At the HSE06//r²SCAN+rVV10 level, the removal of one surface atom as SiCl2(g) on Si(111) with a full top-site Cl termination (one Cl per top Si atom) after adsorbing 6.9 Cl per nm² (1.15 nm² slab cell) (remark: not checked against measurements; a rebuilt layer, which a real surface needn't reach; an upper bound) shows a ΔE_removal at the most favorable site found, with any ligands drawn from the surface of 1.36 eV.